First-principles data

At the GGA-PBEsol level, CeK3Sb2S8 (space group P21/c) (remark: doubtful: the gap is so narrow that the bands may be crossed or inverted) shows a calculated energy gap of 0.05 eV.
At the r²SCAN level, karrooite (Ti2MgO5) (+3.6% shear, axes [010] and [100]) shows a harmonic average of the effective mass of holes over crystal directions of 1.079 m_0, an elastic strain energy of 2.531 meV/atom and a σ_shear of 1.992 GPa.
At the HISS level, Ga12AuPtSr2 (space group I4/mmm) (biaxial ε_∥ = +3%, (100) plane) shows a V/N of 20.3 Å³/atom.
According to GW (G₀W₀@HSE06), rhombohedral double perovskite BiBa2SbO6 (ε_biax = +1% in the (0001) plane, all other strains zero) has a calculated energy gap of 3.31 eV.
According to GGA-PBEsol, cubic CaSiO3 perovskite (space group Pm-3m) has an electron effective mass of 0.39 m_0.
According to r²SCAN, Cu5Cr (space group C2/m) has a calculated density of 8.438 g/cm³, a mean NN distance of 2.550 Å, a lattice parameter along the a axis of 4.472 Å, a b lattice parameter of 7.713 Å, a lattice parameter c of 4.463 Å and a conventional unit cell angle β of 109.1 deg.
At the r2SCAN+D3(BJ) level, Sb2SSeTe (space group C2/m) (-2% biaxial strain in the (100) plane) shows a V/N of 27.6 Å³/atom.
According to HISS, NiPdFe (space group I4mm) (remark: doubtful: it relaxed to a cell whose proportions differ from the given one's by over 8%) has a net magnetization of 1.55 μB per atom.